Task: estimate the HSE06@PBE result for the (100) ordered Hf₀.₅Zr₀.₅O₂ surface (#59) (3.6 Å thick).
Answer: valence band maximum below the vacuum level 7.4 eV

Q: What does PBE give for the (100) surface of Al2NP (P-4m2) (5.3 Å film)?
A: The E_vac − E_CBM is 4.4 eV.

In experiments on bulk HfSiO4 (amorphous), the band gap is 6.0 eV.
Task: estimate the PBEsol result for the (110) zircon-type HfSiO₄ surface (4.6 Å thick).
Answer: calculated energy gap 4.1 eV

Task: estimate the PBE result for the (010) MoPt2-type VNi₂ surface (5.3 Å thick).
Answer: mean density of states in a window of roughly ±0.2 eV centred on EF 1.466 states/eV per atom, spin polarization around the Fermi energy 20.20 % and largest atomic spin magnetic moment 0.819 Bohr magnetons

Task: estimate the r2SCAN+D3(BJ)-ATM result for the (110) chalcopyrite AgInSe₂ surface (10.7 Å thick).
Answer: valence band maximum below the vacuum level 5.9 eV

Q: What does PBEsol give for a neutral O vacancy (V_O) (next to 2 Hf and 1 Sn) in Hf1 O4 Sn1 (#65) (24-atom supercell, referenced to the pure elements)?
A: The defect formation enthalpy ΔHf is 4.8 eV.

Task: estimate the PBE result for a Pb-on-Al substitution (Pb_Al) in wurtzite AlP (#186) (substitution level 1/18) (remark: doubtful).
Answer: net μ_spin per cell 0.249 Bohr magnetons and largest atomic spin magnetic moment 0.040 Bohr magnetons

Task: estimate the PBEsol result for the (110) surface of chalcopyrite InGaP2 (I-42d) (8.0 Å film).
Answer: mean NN distance 2.382 Å, film thickness measured between the outermost atomic centers 6.654 Å and minimum interatomic distance 2.313 Å

Task: estimate the PBEsol result for Hf1 La4 O12 Zr2 (#148).
Answer: D_calc 7.190 g/cc, mean NN distance 2.133 Å, cell length a 5.797 Å, cell length c 26.39 Å, mean bond length at the Zr site for 6-fold coordination 2.103 Å and mean bond length at the Hf site for 6-fold coordination 2.077 Å

Task: estimate the r2SCAN result for Au1 I3 Rb1 (#12).
Answer: mean nearest-neighbour (NN) separation for iodine 2.650 Å

Q: What does r2SCAN give for Hf1 O6 Pb2 Sn1 (#99)?
A: The calculated energy gap is 2.9 eV.

Q: What does PBEsol give for the (100) Al2 Ru1 surface (#139) (12.5 Å thick)?
A: The vacuum work function is 4.4 eV.

Task: estimate the HSE06@PBE result for a two-dimensional (2D) nanosheet of Al1 Au1 Se2 (#31) (4L).
Answer: valence band maximum below the vacuum level 5.2 eV

Q: What does PBE give for the (111) Cu1 Ni3 surface (#221) (8.1 Å thick)?
A: The mean density of states in a window of roughly ±0.2 eV centred on EF is 1.300 states/eV per atom, the spin polarization around the Fermi energy is -67.34 % and the largest atomic spin magnetic moment is 0.537 Bohr magnetons.

Task: estimate the PBEsol result for an Al-on-Si substitution (Al_Si) (site 2 of 2) in O2 Si1 (#4) (substitution level 1/12).
Answer: net μ_spin per cell 1.001 Bohr magnetons and largest atomic spin magnetic moment 0.141 Bohr magnetons

Task: estimate the AM05 result for a two-dimensional (2D) nanosheet of ordered Al₀.₅In₀.₂₅Ga₀.₂₅Se.
Answer: CBM effective mass 0.47 m_0